Formula; Case; Functional; Remark; ¹⁷O quadrupole coupling C_Q (eQV_zz/h) [MHz]
amorphous-phase InGaZnO4; "O atom (bonded to 1 In, 1 Ga and 2 Zn; 3.99 Å from the defect) at interstitial H (charge -1; as a hydroxyl; nearest metals Ga at 2.5 Å, Ga at 2.5 Å, Ga at 2.8 Å, Ga at 2.9 Å and In at 3.0 Å)"; HSE06 on r2SCAN geometries; "such values missed their lab check; a learned potential made the glass; metals trap two of the electrons, and in HSE06 such forms are almost never as stable as charge +1; includes a lasting rearrangement of the glass"; -2.35